Simulation summary

Q: What does RPBE//rev-vdW-DF2 give for the reaction CH2C(CH2)NH2* → CH2C(CH2)NH* + H* on Ni-terminated δ-Ni2Si(100) (axes b < a < c) (remark: not checked against measurements)?
A: The Δ$_r$E for separately adsorbed species is 0.52 eV.

Q: What does r2SCAN give for Ge on Se's site in zinc-blende ZnSe (F-43m)?
A: The distance between Ge and its nearest neighbor Zn in the +2 charge state is 2.41 Å, the Δr(Ge) from the lattice site, q = +2 is 1.59 Å, the distance between Ge and its nearest neighbor Zn in the -1 charge state is 2.32 Å and the Δr(Ge) from the lattice site, q = -1 is 0.10 Å.

Task: estimate the LAK result for CoPtO2 (R-3m) (r2SCAN structure).
Answer: ρ₀λ product along a (constant mean free path approximation) 15.0 ×10⁻¹⁶ Ω m², ρ₀λ product along c (constant mean free path approximation) 25800 ×10⁻¹⁶ Ω m² and resistivity × mean free path (constant MFP, based on direction-averaged conductivity) 22.4 ×10⁻¹⁶ Ω m²

Q: What does B2GP-PLYP-D3(BJ)//ωB97X-D3(BJ) give for the gas-phase dissociative ionization e⁻ + InCl2(OEt) → InCl2⁺ + OEt + 2 e⁻ (remark: not checked against measurements; a structure keeps a stray imaginary mode)?
A: The 0 K thermochemical limit for the reaction is 11.05 eV.

Task: estimate the rev-vdW-DF2 result for the reaction HCO* → CH* + O* on Ni(111) (remark: this method missed its lab check).
Answer: activation energy (E$_a$) relative to the adsorbed reactant state 0.95 eV

Q: What does PBEsol give for Ru substituting for Ni at the Σ5 (310)[001] symmetric tilt grain boundary in CsCl-type NiAl (one solute atom per 0.78 nm²) (remark: not checked against measurements)?
A: The Rice-Wang change in work of separation per solute atom, solute left in its as-cleaved position (negative if embrittling) is 0.63 eV.

Q: What does optB88-vdW//rev-vdW-DF2 give for the reaction Al(C2H5)(CH3O)* → Al(C2H5)* + CH3O* on Al-terminated Al3Ta(110) (remark: this method puts whole depositions too far uphill)?
A: The Δ$_r$E for separately adsorbed species is 0.64 eV.

Task: estimate the HSE06 result for the Si vacancy adjacent to the Ge vacancy (V$_{\mathrm{Si}}$–V$_{\mathrm{Ge}}$) in zinc-blende SiGe (an ordered alloy, charge -1, spin 1/2, about C1 symmetry, nucleus: Si with 3 Ge at 2.40 to 2.51 Å, 5.75 Å from the atom with the most spin) (remark: the ground state is unsure; sensitive to the k-mesh; rough, as it's sensitive to the k-mesh; the isotropic part lacks core polarization).
Answer: ²⁹Si Fermi contact term 70.2 MHz and anisotropic part b of the silicon-29 hyperfine interaction (where A∥ = a + 2b) 4.55 MHz